Calculated properties

transition-state theory on optB88-vdW//r²SCAN+rVV10 (no better than guessing on published processes) predicts that the initial uptake of (benzene)(1,3-cyclohexadiene)ruthenium after the inhibitor acetic acid (100 Pa; a layer with a one-molecule gap in each cell wherever it stays, which leaves SiOCH with none) on bare Ru(0001) against SiOCH (modelled by methylated amorphous SiO₂ with 2.8 Si-CH₃ and 1.4 OH per nm²) (precursor partial pressure 10 Pa) (remark: r2SCAN+rVV10 missed its lab check on sticking probabilities; first steps on ideal surfaces, not a film's selectivity; one patch of a glass that a learned potential made; the limits are for a further step that takes 1 s or no time; the slab may have a lower form; this approach missed its lab check on selectivity; uptake on Ru(0001) is rough; uptake on SiOCH may be too low) has a lower bound on log10 of the ratio of uptake rates, Ru(0001) to SiOCH, at 150 °C of -19.4, a lower bound on log10 of the ratio of uptake rates, Ru(0001) to SiOCH, at 250 °C of -15.5, a lower bound on log10 of the ratio of uptake rates, Ru(0001) to SiOCH, at 350 °C of -12.8, an upper limit of the common logarithm of the uptake rate on Ru(0001) divided by that on SiOCH, 150 °C of -16.7, an upper limit of the common logarithm of the uptake rate on Ru(0001) divided by that on SiOCH, 250 °C of -10.7 and an upper limit of the common logarithm of the uptake rate on Ru(0001) divided by that on SiOCH, 350 °C of -6.7.